Computed values

## ilmenite-type magnesium metastannate (No. 148), -1.5% biaxial (0001) strain at constant perpendicular cell length
DFT-PBEsol results
mean electron mass: 0.30 electron masses

## Cd1 Hg1 S2 (No. 8), +0.5% [100] uniaxial strain
DFT-r2SCAN results
mean electron mass: 0.08 electron masses

## Br1 K1 O3 (No. 160), -3% biaxial (0001) strain at constant perpendicular cell length
GLLB-SC results
mean electron mass: 0.88 electron masses

## Cd1 Mg1 O6 Sn2 (No. 146)
mBJ results
mean electron mass: 0.35 electron masses

## GeSi9 (R3m)
DFT-PBEsol results
mean electron mass: 0.26 electron masses

## CdSn2O3 (C2/m), -2.4% uniaxial strain along [010]
DFT-r2SCAN results
mean electron mass: 0.40 electron masses

## Al1 Ga1 In2 O6 (No. 8), -0.8% [010] uniaxial strain
DFT-PBE results
mean electron mass: 0.23 electron masses

## Cd2 Cs1 F6 Rb1 (No. 225), +2% [111] uniaxial strain
DFT-PBE results
mean electron mass: 0.42 electron masses

## C8 Si7 Sn1 (No. 6)
SCAN results
mean electron mass: 0.35 electron masses

## Ge5 N8 Sn1 (No. 216)
WC results
mean electron mass: 0.14 electron masses

## Cd2 Hg1 S3 (No. 156), (0001) in-plane biaxial strain of +2%
DFT-r2SCAN results
mean electron mass: 0.06 electron masses

## Pb3Ge2Te5 (R-3m), +2% biaxial strain in the (10-10) plane
DFT-PBEsol results
remark: doubtful: the gap is so narrow that the bands may be inverted
mean electron mass: 0.11 electron masses

## Li1 Na1 Sb2 Se4 (No. 25), +2% [001] uniaxial strain
DFT-r2SCAN results
remark: doubtful
mean electron mass: 0.06 electron masses

## Cd2 La1 O6 Sb1 (No. 148)
DFT-PBE results
mean electron mass: 0.31 electron masses

## 2H-copper(I) gallium oxide
DFT-PBE results
mean electron mass: 0.45 electron masses

## Hf1 S4 Zr1 (No. 10), (100) in-plane biaxial strain of +1%
PBE+D3(BJ) results
remark: doubtful
mean electron mass: 0.60 electron masses

## ilmenite silver metaantimonate
DFT-r2SCAN results
mean electron mass: 0.25 electron masses

## diniobium pentoxide (No. 11)
PBE+D3(BJ) results
remark: doubtful
mean electron mass: 1.02 electron masses
measured: Nb2O5 (phase not stated): electron mass = 3 m_e (density-of-states)

## O8 Pb1 Si2 Sn1 (No. 44), under 5 GPa
DFT-PBEsol results
mean electron mass: 0.24 electron masses

## Mo1 O9 W2 (No. 65)
vdW-DF2 results
remark: doubtful: the gap is so narrow that the bands may be inverted
mean electron mass: 0.23 electron masses

## Al1 N3 Sc2 (No. 71)
DFT (LDA) results
remark: doubtful
mean electron mass: 0.28 electron masses

## CsYHgSe3 (Cmcm), +2% biaxial strain in the (001) plane, other dimensions held
DFT (LDA) results
mean electron mass: 0.20 electron masses

## Ge1 S1 Se1 Sn1 (No. 6), +2% biaxial (001) strain at constant perpendicular cell length
DFT-PBEsol results
mean electron mass: 0.37 electron masses

## lutetium orthotantalate (No. 115)
DFT-PBE results
remark: doubtful
mean electron mass: 0.69 electron masses